Simulation summary

## Co5 Cr1 (Cm, no. 8)
MACE-MPA-0 (machine-learned potential) results
B0: 209 GPa